First-principles data

DFT (LDA) predicts that Cr substituting for Mn in MnPtSe4 in C2/m (1 in 6) (remark: not the ground state; doubtful: the moment doesn't fit the electron count, so bands are partly filled on this k-mesh) has a total spin magnetic moment of the cell of 16.87 μ_B and a maximum local spin moment of 2.932 μ_B.